Calculated properties

Calculations on the reaction Ir(MeCp)(cod)* → Ir(MeCp)* + cod* on Ir(111) precovered with 3.7 NH per nm² (1.61 nm² cell, cod: 1,5-cyclooctadiene) with harmonic transition-state theory on RPBE//rev-vdW-DF2 (remark: the layer has a lower arrangement that the search missed; the layer rearranges into a higher form than its reference, and a lower one may exist; the search may have missed a lower arrangement of the layer; the path may rise further; only an estimate, as no saddle converged; may be too fast, as any rise to the separated fragments isn't counted) yield a common logarithm of the reaction probability per surface collision from the gas phase at 300 °C, layer blocking not included of -29.3.

Calculations on Si2N2O (disilicon dinitride oxide) (Cmc21) (sinoite structure, axes c < b < a, in tension along [010], other stresses relaxed) with DFT-r2SCAN yield a true stress in tension at 1% strain of 2.32 GPa, a true stress in tension at 2.5% strain of 5.88 GPa, a true stress in tension at 5% strain of 11.9 GPa, a true stress in tension at 7.5% strain of 18.0 GPa, a true stress in tension at 10% strain of 23.9 GPa and a true stress in tension at 12.5% strain of 29.6 GPa.

With ωB97X-D3(BJ), we obtain for the exchange reaction PtCl2(CO)2(g) + SiF4(g) → PtClF(CO)2(g) + SiClF3(g) a length of the reacting Pt–Cl bond in the first reactant of 2.28 angstrom, a Mayer bond order of the reacting Pt-Cl bond in the first reactant of 0.81, a Hirshfeld atomic charge on platinum in reactant 1 of 0.33 e, a Si–F bond length (reacting bond, second reactant) of 1.57 angstrom, a Si–F Mayer bond order in the second reactant (reacting bond) of 1.20 and a charge on the silicon centre in the second reactant by Hirshfeld partitioning of 0.69 e.

With DFT-PBEsol, we obtain for the band of the antisymmetric C-H stretch of CH3 bonded to three Mo (the lower in wavenumber of 2 such; one mode per cell) at the reacting site before the step Me* + H* → CH4 (earlier: CH4 dissociates at a bond to H) on bare (110)-oriented Mo (1.1 nm² cell) (remark: such values missed their lab check in r2SCAN+rVV10) a harmonic frequency of 2669 cm-1.

With PBEsol ΔSCF on r²SCAN+rVV10 geometries, we obtain for an N atom (in C6H19AlN3; bonded to 2 C and Al, and to Hf of the surface) of reacted Al(NMe2)3 (turned into C6H19AlN3 (with H from the slab, on Hf and O)) on am-HfO2 with a surface OH concentration of 6.7 per nm² (coverage 0.84 per nm²) (remark: not checked against measurements; one small patch, and a learned potential made the glass; other products may be lower) a N 1s BE shift referenced to N with 2 C and one Al as bonded neighbours in Al(NMe2)3 vapour of 0.10 eV.

Calculations on an Al atom occupying a Si lattice site next to a S atom occupying an O lattice site in low quartz (silicon(IV) oxide) (charge +2, spin 1/2, about C1 symmetry, nucleus: Si with 3 O at 1.58 to 1.59 Å and 1 S at 2.35 Å, 2.35 Å from the atom with the most spin) with DD-PBE0 on HSE06 geometries (remark: the isotropic part lacks core polarization) yield a Fermi-contact hyperfine coupling a for silicon-29 of 20.5 MHz and an anisotropic ²⁹Si hyperfine constant b (A∥ = a + 2b) of 0.84 MHz.

Calculations on an ordered monolayer of the silanetriol C4H12O3Si (O-H* + R-Si(OH)3 → O-Si(OH)2R* + H2O, R = butyl) on 4H-SiC(0001), with one OH on each top Si atom (4.88 molecules per nm², 2 per cell) with BEEF-vdW on rev-vdW-DF2 geometries (remark: this kind of calculation missed its lab check; on the hexagonally stacked one of this polytype's two terraces; such changes were mostly too negative; the silanes aren't cross-linked; the uncoated slab has two close forms, which differ in work function) yield a work function change upon coating (vacuum level shift, no band bending) of -0.27 eV.

Calculations on a Si atom (bonded to 4 Si at 2.36 to 2.60 Å; 2.2 Å from the defect's centre; 7.9 Å into the Si from the other interface) at a Si vacancy (charge -2; 9.3 Å into the Si from the interface) in a stack of Si3N4 on Si(001) with r²SCAN ΔSCF on HSE06 geometries (remark: atoms' shifts narrowly missed their lab check; one small model of the interface; the frozen core made Si's shifts 12% too large in test molecules) yield a Si 2p core-level shift relative to the mean binding energy inside defect-free Si of -0.88 eV.